Calculated properties

| formula | symmetry | system | method | E_f [eV/atom] |
|---|---|---|---|---|
| LiZrTiTaC2S2 | R3m | spin-paired calculation | r2SCAN meta-GGA | -1.3 |